First-principles data

- Mg2NiPdGe2 (space group Ibam): r2SCAN Vzz(Mg) -1.06 ×10²¹ V/m², EFG asymmetry (Mg) 0.05, magnitude of e²qQ/h at the Mg site 5.11 MHz, highest nuclear quadrupole resonance frequency of magnesium 1.53 MHz, Vzz(Ni) 1.00 ×10²¹ V/m², EFG asymmetry (Ni) 0.50
- RaSrTa2O7 (space group #71): r2SCAN closest Ta–O contact distance 1.86 Å, closest Sr–O contact distance 2.58 Å, closest Ra–O contact distance 2.76 Å